Simulation summary

| Compound | Symmetry | Case | Theory | Remark | Result |
|---|---|---|---|---|---|
| ThAu | Cmcm | - | r²SCAN | - | density of states within about 0.4 eV of the Fermi level 0.901 states/eV per atom |
| Ag5CuInSn | Pmm2 | 1/1 superlattice | rSCAN | doubtful: it includes the strain energy of another functional's geometry | formation energy 0.02 eV per atom |